First-principles data

At the DFT-r2SCAN level, Zr$_4$Co$_3$Si (Pm) shows a ρ × λ (worst axis) of 30.9 ×10⁻¹⁶ Ω m² and a charge-current spin polarization P$_j$ of 2 %. According to r²SCAN+rVV10 shifted to the HSE06 gap, Cs$_2$Ag$_2$HfTe$_4$ (C222) has a refractive index n along [100] at λ = 589 nm of 2.72, a n$_b$(589 nm) of 2.69 and an index of refraction for c-polarized light (589 nm) of 2.70. According to r²SCAN+U shifted to the HSE06 gap, CrTiSbO$_6$ (P4$_2$nm) has a refractive index extrapolated to infinite wavelength of 2.17, a clamped-ion dielectric permittivity ε(∞) of 4.70, an index of refraction n for 589 nm light of 2.24, a birefringence Δn at long wavelengths of 0.141, a birefringence (λ = 589 nm) of 0.149 and an Abbe number of 23. According to r²SCAN+rVV10, Fr$_2$TlAuCl$_6$ (Fm-3m) has a ħω_p (intraband, unscreened) of 1.87 eV, a lowest-energy plasmon of 2.33 eV, an optical transparency window width ΔE above the plasmon of 1.23 eV, a negative of the ratio of the real to the imaginary part of the permittivity at 633 nm of 0.34, a solar energy absorption of an opaque layer of 70 % and a VLT (10 nm film) of 83 %. At the DFT-r2SCAN level, SrRh4Sb2 (P42/mnm) shows an elastic shear modulus of 55.9 GPa, an elastic modulus (E) of 148 GPa, a Poisson ratio of 0.32, a volumetric mass density of 9.29 g/cm³, a bulk modulus B of 139 GPa and a universal anisotropy factor A$_U$ of 0.77. At the DFT-r2SCAN level, Sr$_4$Au$_3$Zn (Pmm2) shows an abs. cross section per particle volume (small sphere in water, 400–700 nm) of 41 μm²/μm³ and an abs. cross section per particle volume (small sphere in water, 700–1350 nm) of 6.4 μm²/μm³. At the DFT-r2SCAN level, SrAg$_2$GeF$_8$ (P2/m) shows an electron effective mass m$_n$* (density of states) of 0.55 mₑ, a N$_c$ at 300 K of 1e+19 per cm³, an energy difference between the first and second conduction bands of 2.94 eV, an effective hole mass of 13 mₑ, a m$_{dh}$* of 13 mₑ and a N$_V$ (300 K) of 1.2e+21 per cm³. At the DFT-r2SCAN level, La4Ir3 (C2/m) shows an absorptive part of the interband relative permittivity at 0.5 eV of 34, an absorptive part of the interband relative permittivity at 0.75 eV of 22, an absorptive part of the interband relative permittivity at 1 eV of 24, an absorptive part of the interband relative permittivity at 1.25 eV of 23, an absorptive part of the interband relative permittivity at 1.5 eV of 17 and an absorptive part of the interband relative permittivity at 2 eV of 14. At the DFT-r2SCAN level, La$_2$Ru$_{12}$P$_7$ (P-6) shows a formation enthalpy of -0.8 eV per atom. At the DFT-r2SCAN level, RbEu(SO$_4$)$_2$ (C2/c) shows a N$_V$ (300 K) of 9.7e+20 per cm³, a spacing between the uppermost valence band and the next one of like spin of 0.00 eV and a ΔE to VB top of opposite spin of 0.05 eV. At the DFT-r2SCAN level, La$_2$Pt$_2$Sn (P4/mbm) shows a Sn 5s orbital occupancy per atom of 1.5, a barycentre of the filled part of the Sn 5s band referenced to the Fermi energy of -7.28 eV, a Sn 5p orbital occupancy per atom of 2.7 and a barycentre of the filled part of the Sn 5p band referenced to the Fermi energy of -2.37 eV. At the r²SCAN+SOC level, Mn2ZrTe4 (C2/m) shows a MAE density of 1.93 MJ/m³ and a magnetocrystalline anisotropy (MCA) of 1.1 meV per magnetic atom. At the r²SCAN+U level, Cu3Mn5Cl16 (Cm) shows a Cu 3d orbital occupancy per atom of 9.4, a mean energy of the filled copper 3d states measured from the valence band edge of -2.58 eV, a Mn 3d orbital occupancy per atom of 5.2, a mean energy of the filled manganese 3d states measured from the valence band edge of -3.06 eV, a Cl 3p orbital occupancy per atom of 5.6 and a mean energy of the filled chlorine 3p states measured from the valence band edge of -2.86 eV. At the DFT-r2SCAN level, La$_3$Cu$_9$In$_2$ (Immm) shows a Fermi-level density of states of 0.55 per eV per atom. According to DFT-r2SCAN, Pd$_2$PtAg$_2$Au$_2$ (C2/m) has a formation enthalpy of -0.1 eV per atom. At the DFT-r2SCAN level, Cu3Sn (Pm-3m) shows a formation enthalpy of 0.1 eV per atom. Experimentally, Cu3Sn (phase not stated) has a formation enthalpy of -8 kcal/mol. At the DFT-r2SCAN level, Ca$_2$Ir$_3$PtSi$_4$ (P-4m2) shows a ρ × λ (worst axis) of 30.4 ×10⁻¹⁶ Ω m². At the DFT-r2SCAN level, ZrCuIn (Cmcm) shows a ρ × λ (worst axis) of 27.4 ×10⁻¹⁶ Ω m². At the r²SCAN+rVV10 level, Bi$_6$SiTe$_{10}$ (R-3m) shows an electron effective mass of 0.43 mₑ. At the DFT-r2SCAN level, Cs$_3$NaCr$_2$O$_8$ (P-3m1) shows a minimum chromium–oxygen bond distance d$_{min}$ of 1.62 Å, a minimum sodium–oxygen bond distance d$_{min}$ of 2.51 Å and a minimum cesium–oxygen bond distance d$_{min}$ of 2.98 Å. According to r²SCAN+rVV10, Tl$_2$ScPaTe$_4$ (P2/m) has a ρ × λ (worst axis) of 593 ×10⁻¹⁶ Ω m² and a charge-current spin polarization P$_j$ of 100 %. At the r²SCAN+rVV10 level, CsRbAs$_2$P (Fmmm) shows a formation enthalpy of -0.6 eV per atom. At the r²SCAN+rVV10 level, C$_{10}$H$_{14}$Cl$_2$N$_4$O$_7$P$_2$ (C2/c) shows an O 2p orbital occupancy per atom of 5.0, a mean energy of the filled oxygen 2p states measured from the valence band edge of -3.62 eV, a N 2p orbital occupancy per atom of 3.8, a mean energy of the filled nitrogen 2p states measured from the valence band edge of -6.02 eV, a Cl 3p orbital occupancy per atom of 5.1 and a mean energy of the filled chlorine 3p states measured from the valence band edge of -3.30 eV. According to DFT-r2SCAN, Ni$_6$ZnSn (P-6m2) has a d ln μ/d ln V of the magnetic moment μ of 2.05 and a bulk modulus B of 183 GPa. According to DFT-r2SCAN, ZrF4 (I41/amd) has a formation enthalpy of -4.0 eV per atom. In the lab, ZrF4 (C2/c) shows a formation enthalpy of -1912.5 kJ/mol (298 K). At the r²SCAN+U shifted to the HSE06 gap level, Mg$_6$CrO$_8$ (Fm-3m) shows a refractive index extrapolated to infinite wavelength of 1.83, a clamped-ion dielectric permittivity ε(∞) of 3.33, an index of refraction n for 589 nm light of 1.88, an Abbe number of 17, a direct absorption onset at α = 1 μm⁻¹ of 2.90 eV and a theoretical absorption onset energy minus bandgap of 0.06 eV. According to r²SCAN+U, SrLa2Co3O9 (P-1) has a formation enthalpy of -2.3 eV per atom. At the r²SCAN+rVV10 level, triclinic C15H8BrNS2 (P-1, #2) shows an energy separation between the two highest valence bands of 0.36 eV. At the DFT-r2SCAN level, SrCa$_5$Mg$_6$ (Cmmm) shows an abs. cross section per particle volume (small sphere in water, 400–700 nm) of 35 μm²/μm³ and an abs. cross section per particle volume (small sphere in water, 700–1350 nm) of 8.1 μm²/μm³. According to DFT-HSE06, (H$_3$O)C$_2$O$_2$Cl$_3$·5H$_2$O (P-1) has a theoretical band gap of 6.3 eV. At the DFT-r2SCAN level, FeIrAs4 (P2/m) shows an ω$_p$ of 1.95 eV, a root mean square (RMS) electron velocity on the Fermi surface of 4.02 ×10⁵ m/s, a resistivity–mean free path product (ρλ) of 53.9 ×10⁻¹⁶ Ω m², an ω$_p$,min of 0.92 eV, an ω$_p$,max of 2.96 eV and a resistivity × MFP along the best axis of 23.2 ×10⁻¹⁶ Ω m². At the DFT-r2SCAN level, YIr$_2$Ga$_2$ (I4/mmm) shows a minimum iridium–gallium bond distance d$_{min}$ of 2.45 Å and a minimum yttrium–gallium bond distance d$_{min}$ of 3.23 Å.